Simulation summary

Crystal & Symmetry & System & Theory & Remark & Result \\
\hline
hexagonal La2O3 & P-3m1 & Si on La's site next to Si on La's site, charge 0, C1 but nearly Cs symmetry & PBEsol at r²SCAN's lattice & - & mean bond length d_Si–O over 4 bonds of the defect Si that forms the shortest single Si–O contact 1.668 angstrom; mean bond length d_Si–O over 2 bonds of the defect Si whose shortest bond to O is the longer of the two 1.738 angstrom \\
substitutional Mo on Ti sites at the (131) twin boundary of C54-TiSi2 & - & one solute atom per 0.73 nm², with a the shortest axis and c the longest & r2SCAN meta-GGA & not checked against measurements & Δ(2γ_int) per solute atom in the Rice-Wang model, solute in the as-cleaved position (negative = embrittling) 0.44 eV; solute-induced change in work of separation, without solute migration to a more stable surface site 0.10 J/m²; E_seg^FS (substitutional in bulk TiSi2 → as-cleaved surface site, negative = bound) 0.51 eV \\
amorphous indium-zinc oxide (1:3 In:Zn) & - & hydroxyl's H at interstitial H (charge -1; with two electrons trapped on metals) & HSE06 on r²SCAN geometries & such values missed their lab check, which had only other elements; a learned potential made the glass; most sites may ionize in a larger cell; most sites include a lasting rearrangement of the glass; most sites are probably less stable than at charge +1 & mean absolute value of C_Q(H-2) over the 7 sites where its O neighbour is bonded to 3 Zn 0.236 MHz \\
Si-C scission of SiF3-CH2OH by HF2⁻ in water, modelling a low-k film before or after plasma exposure & - & 3 further explicit waters, etchant at 1 mol/L, associative path & ωB97M-V/C-PCM//B3LYP-D4 & this method missed its lab check & G_rel of the reactant complex (RC) at 25 °C, with the infinitely separated reactants set to zero 26.0 kJ mol⁻¹; relative free energy ΔG of the adduct IM1 at 25 °C (separated reactants taken as zero) -19.7 kJ mol⁻¹; Gibbs free energy of TS2 (Si–F bond formation with H transfer) relative to the separated reactants at 25 °C 3.3 kJ mol⁻¹; ΔG of the second intermediate vs. separated reactants (adduct, 25 °C) 1.4 kJ mol⁻¹; Gibbs free energy of TS3 relative to separated reactants, Si-C cleavage with H transfer, at 25 °C 87.2 kJ mol⁻¹; ΔG(separated reactants → product complex) at 25 °C -132.6 kJ mol⁻¹ \\